Relaxed structures from a DFT study of MgZnO2 (Pmc21) with Ce on 3.12% of the Zn sites (6.6×10²⁰ cm⁻³); ordered alloy, periodic array of neutral dopants, at the undoped r2SCAN lattice

They can include metastable forms, forms that only their symmetry keeps from distorting, and reference structures, such as a clean host or a free molecule. Many lattices were held, and may come from another functional.

A doped cell (1 Ce, 32 Mg, 64 O and 31 Zn atoms, net moment 1 μB), relaxed in r2SCAN on the undoped crystal's lattice:
128
Lattice="6.5291 0 10.3053 6.5291 0 -10.3053 6.5291 11.228 0" pbc="T T T"
Mg 9.836 4.795 -7.717
Zn 11.437 7.486 -7.728
Mg 13.008 10.191 -7.719
Ce 8.161 1.899 -7.626
O 9.806 6.61 -7.082
O 11.388 9.341 -7.126
O 6.332 0.797 -7.018
O 8.161 4.04 -7.045
Zn 11.428 3.749 -5.16
Mg 13.056 6.568 -5.152
Mg 9.798 6.594 -5.117
Zn 11.416 9.337 -5.14
Zn 14.69 9.342 -5.13
Mg 6.452 0.889 -5.04
Mg 9.871 0.889 -5.04
Zn 8.161 3.843 -5.033
O 8.161 1.855 -4.735
O 4.865 1.878 -4.559
O 9.792 10.303 -4.563
O 6.497 4.719 -4.512
O 9.825 4.719 -4.512
O 8.161 7.483 -4.537
O 11.437 7.468 -4.537
O 13.054 10.257 -4.502
Zn 4.886 1.888 -2.581
Zn 8.161 1.872 -2.629
Zn 11.437 1.888 -2.581
Mg 13.055 4.662 -2.604
Zn 11.428 7.476 -2.553
Zn 14.69 7.47 -2.578
Mg 9.791 10.247 -2.602
Mg 6.511 4.67 -2.543
Mg 9.812 4.67 -2.543
Zn 8.161 7.485 -2.549
Mg 13.058 10.236 -2.54
Mg 16.323 10.236 -2.54
O 3.27 0.895 -2.036
O 6.538 0.918 -2.028
O 9.785 0.918 -2.028
O 8.161 3.742 -2.028
O 4.882 3.755 -1.972
O 11.441 3.755 -1.972
O 13.062 6.518 -1.969
O 14.69 9.344 -1.96
O 8.161 9.371 -1.975
O 11.412 9.36 -1.969
O 6.531 6.534 -1.948
O 9.792 6.534 -1.948
Mg 3.296 0.92 -0.098
Mg 13.026 0.92 -0.098
Zn 14.69 3.796 -0.073
Mg 6.532 0.959 -0.038
Mg 9.79 0.959 -0.038
Zn 4.886 3.749 0.014
Zn 8.161 3.748 -0.016
Zn 11.437 3.749 0.014
Mg 6.533 6.572 0.017
Mg 9.79 6.572 0.017
Mg 13.062 6.575 -0.007
Mg 16.319 6.575 -0.007
Zn 8.161 9.361 0.01
Zn 11.423 9.354 0.012
Zn 14.69 9.353 0.025
Zn 17.958 9.354 0.012
O 1.632 1.849 0.419
O 4.884 1.848 0.576
O 11.439 1.848 0.576
O 8.161 1.862 0.553
O 3.249 4.7 0.626
O 6.528 4.692 0.601
O 9.795 4.692 0.601
O 13.074 4.7 0.626
O 4.894 7.47 0.591
O 8.161 7.483 0.607
O 11.428 7.47 0.591
O 14.69 7.468 0.603
O 6.533 10.326 0.626
O 9.789 10.326 0.626
O 13.052 10.325 0.593
O 16.329 10.325 0.593
Zn 8.161 1.877 2.547
Zn 4.99 1.864 2.563
Zn 11.333 1.864 2.563
Mg 6.53 4.655 2.575
Mg 9.793 4.655 2.575
Mg 13.016 4.795 2.588
Zn 8.161 7.481 2.594
Zn 11.415 7.486 2.577
Zn 14.69 7.509 2.593
Mg 9.844 10.191 2.587
Mg 13.065 10.276 2.57
Mg 16.316 10.276 2.57
O 4.866 3.749 3.142
O 11.457 3.749 3.142
O 8.161 3.751 3.147
O 6.567 0.912 3.182
O 9.756 0.912 3.182
O 6.529 6.525 3.18
O 9.794 6.525 3.18
O 13.046 6.61 3.223
O 11.464 9.341 3.179
O 8.161 9.386 3.177
O 14.69 9.385 3.155
O 3.461 0.797 3.288
Zn 8.161 3.742 5.14
Zn 11.424 3.749 5.145
Zn 14.69 9.353 5.139
Mg 6.545 0.948 5.153
Mg 9.778 0.948 5.153
Mg 9.795 6.568 5.153
Mg 13.054 6.594 5.189
Zn 11.436 9.337 5.165
O 4.929 1.878 5.746
O 8.161 1.867 5.727
O 6.528 4.695 5.735
O 9.794 4.695 5.735
O 8.161 7.459 5.74
O 13.06 10.303 5.742
O 11.414 7.468 5.768
O 9.798 10.257 5.803
Zn 8.161 1.865 7.707
Mg 9.797 4.662 7.701
Mg 13.061 10.247 7.703
Zn 11.424 7.476 7.752
O 6.523 0.895 8.27
O 8.161 3.758 8.274
O 9.79 6.518 8.336
O 11.439 9.36 8.336
